Simulation summary

## HfPd2Ag (space group P4/mmm), Ta substituting for Hf, 1 in 8
PET-OMAD-S (machine-learned potential) results
substitutional energy: 1.4 eV

## Ac2MnO2Se2 (space group P-1), neutral Se vacancy, 28-atom cell, from the pure elements
GGA-PBEsol results
formation enthalpy: 4.0 eV

## La2Cu2AlGa5 (space group Amm2)
MACE-MPA-0 (machine-learned potential) results
aggregate shear-wave velocity VS: 2.528 km s⁻¹
θD^el: 309.7 K

## Cd4ZnSeTe4 (space group I-4m2), (100) surface, 9.0 Å film
GGA-PBEsol results
valence band maximum below the vacuum level: 5.3 eV

## ZrSn2S2Se4 (space group C2/m), sheet, 2L
DFT-LDA results
calculated band-gap energy: 0.2 eV

## (101)-oriented Mg5IrPd4 surface (space group P4/mmm), 9.3 Å thick film
r2SCAN meta-GGA results
workfunction: 3.8 eV

## Fe3CoNi3 (space group R3m)
GGA-PBEsol results
net spin moment: 1.6 μB/atom

## HfSi2 (space group C2/c), In(Hf) defect, substitution level 1/10
GGA-PBEsol results
DOS near EF (about ±0.4 eV): 0.292 states/eV per atom

## CaPtGe (space group P31m), neutral Ca-on-Pt antisite (next to 6 Ca and 3 Ge), 27-atom cell, from the pure elements
r²SCAN+SOC results
formation enthalpy: 3.1 eV

## Ca2MgAg4Al3 (space group P-4m2), Ti(Ca) defect, x_Ti = 25%
GGA-PBEsol results
DOS near EF (about ±0.4 eV): 0.497 states/eV per atom
spin polarization near the Fermi level: 0.51 %
total spin magnetic moment of the cell: 0.493 Bohr magnetons
largest atomic spin magnetic moment: 0.409 Bohr magnetons

## Cs2AsP2 (space group C2/m)
vdW-DF3-opt1 results
direction-averaged hole mass mh (harmonic mean): 0.647 m_e

## YB4 (space group P4/mbm), Al(B) defect (site 1 of 3), substitution level 1/32
mBEEF results
DOS near EF (about ±0.4 eV): 0.121 states/eV per atom

## (100)-oriented Y8Al surface (space group I4/mmm), 10.4 Å thick film
GGA-PBEsol results
DOS near EF (about ±0.2 eV): 1.726 states/eV per atom

## AlNbO4 (space group F-43m), N(O) defect, substitution level 1/16
r2SCAN meta-GGA results
remark: doubtful: differences from other cells or methods may come from unequal k-meshes, smearings or other settings
largest atomic spin magnetic moment: 0.661 Bohr magnetons

## FeCo8 (space group I4/mmm), (100) surface, 14.8 Å film
GGA-PBEsol results
workfunction: 4.5 eV

## MgBi2 (space group C2/m)
HSE06 hybrid DFT results
calculated band-gap energy: 0.0 eV